DFT results

Task: estimate the r2SCAN+rVV10 result for one Br atom on free-standing monolayer 1H-MoS2 with two S vacancies, one in each face and as close as they can be (where it lands).
Answer: max. antiparallel local moment (PAW sphere, absolute value) 0.15 Bohr magnetons and largest magnitude among the atomic moments, PAW sphere 0.52 Bohr magnetons